Computed values

* Co₂PtNi₂, film with its surfaces parallel to the (10-11) planes, thickness ≈ 9 Å, indices referred to the ordered cell, Pd substituted for the outermost Co: DFT-r2SCAN density of states N(E) averaged over approximately EF ± 0.2 eV 0.999 states/eV per atom, spin polarization around the Fermi energy -62.36 %, largest atomic spin magnetic moment 2.073 μB
* Hf₂Te₃ (R-3), neutral missing Hf atom (7-fold site), 30-atom supercell, Te-rich conditions: DFT-PBEsol E_f -0.42 eV